1. GeClF3 [Cmc21], pressurized to 4 GPa: HSE06+D3 wavenumber of the lowest-lying optical phonon at the Brillouin zone centre (negative if imaginary) -36.45 1/cm
2. Bi2PdBa [Cmcm]: PET-OMat-S (machine-learned potential) wavenumber of the lowest-lying optical phonon at the Brillouin zone centre (negative if imaginary) 11.29 1/cm
3. ZnPt3Mg4 [P4/mmm]: PET-OMat-S (machine-learned potential) wavenumber of the lowest-lying optical phonon at the Brillouin zone centre (negative if imaginary) 61.09 1/cm
4. Ta5Ti2 [I4/mmm]: PET-OMAD-S (machine-learned potential) wavenumber of the lowest-lying optical phonon at the Brillouin zone centre (negative if imaginary) 47.85 1/cm
5. Co2Ni3Al3 [P4/mmm]: PET-OMat-S (machine-learned potential) wavenumber of the lowest-lying optical phonon at the Brillouin zone centre (negative if imaginary) 114.1 1/cm
6. MnLiRb2H6 [P-3m1]: PET-OMat-S (machine-learned potential) wavenumber of the lowest-lying optical phonon at the Brillouin zone centre (negative if imaginary) 44.31 1/cm
7. Mn4CoIr3 [I4/mmm]: PBEsol wavenumber of the lowest-lying optical phonon at the Brillouin zone centre (negative if imaginary) 125.7 1/cm
8. AlRe4W [F-43m]: HSE06 wavenumber of the lowest-lying optical phonon at the Brillouin zone centre (negative if imaginary) 23.62 1/cm
9. Rh7Co [Fm-3m]: HSE06 (remark: not the ground state) wavenumber of the lowest-lying optical phonon at the Brillouin zone centre (negative if imaginary) 122.5 1/cm
10. Ru2Co3 [P4/mmm]: MACE-MPA-0 (machine-learned potential) wavenumber of the lowest-lying optical phonon at the Brillouin zone centre (negative if imaginary) 67.23 1/cm
11. Pb2AuPtLa [P4/nmm]: PET-MAD-S 1.6 (machine-learned potential) wavenumber of the lowest-lying optical phonon at the Brillouin zone centre (negative if imaginary) -34.30 1/cm
12. CuPd7 [I4/mmm]: GFN1-xTB (tight binding) wavenumber of the lowest-lying optical phonon at the Brillouin zone centre (negative if imaginary) 76.07 1/cm
13. CoRhIrV [Pmmm]: SevenNet-l3i5 (machine-learned potential) wavenumber of the lowest-lying optical phonon at the Brillouin zone centre (negative if imaginary) 53.80 1/cm
14. Au5AgCo [R3m]: EAM (force field) wavenumber of the lowest-lying optical phonon at the Brillouin zone centre (negative if imaginary) 24.58 1/cm
15. CuGa2S4 [P-3m1]: rVV10 wavenumber of the lowest-lying optical phonon at the Brillouin zone centre (negative if imaginary) 33.97 1/cm
16. BaCuSeF [P4/nmm], on the lattice of BaCuTeF: PBEsol wavenumber of the lowest-lying optical phonon at the Brillouin zone centre (negative if imaginary) -40.22 1/cm
17. InRu2Pa [Fm-3m]: PBEsol wavenumber of the lowest-lying optical phonon at the Brillouin zone centre (negative if imaginary) 98.05 1/cm
18. Ni8Pt2Fe [C2/m]: SevenNet-0 (machine-learned potential) wavenumber of the lowest-lying optical phonon at the Brillouin zone centre (negative if imaginary) 78.71 1/cm
19. Cu2LiF4 [Fd-3m]: SevenNet-l3i5 (machine-learned potential) wavenumber of the lowest-lying optical phonon at the Brillouin zone centre (negative if imaginary) -131.9 1/cm
20. BaW7O9 [P4/mmm]: PET-OMAD-S (machine-learned potential) wavenumber of the lowest-lying optical phonon at the Brillouin zone centre (negative if imaginary) 44.68 1/cm
21. Cr3Ba6O14 [P3]: SevenNet-l3i5 (machine-learned potential) wavenumber of the lowest-lying optical phonon at the Brillouin zone centre (negative if imaginary) -194.0 1/cm
22. Cu4Si [I4/m]: PET-OMat-S (machine-learned potential) wavenumber of the lowest-lying optical phonon at the Brillouin zone centre (negative if imaginary) 116.2 1/cm
23. FeV11 [Immm]: PET-OMat-S (machine-learned potential) wavenumber of the lowest-lying optical phonon at the Brillouin zone centre (negative if imaginary) 136.0 1/cm
24. WTi3CN2 [Imm2]: PET-OMAD-S (machine-learned potential) wavenumber of the lowest-lying optical phonon at the Brillouin zone centre (negative if imaginary) 110.9 1/cm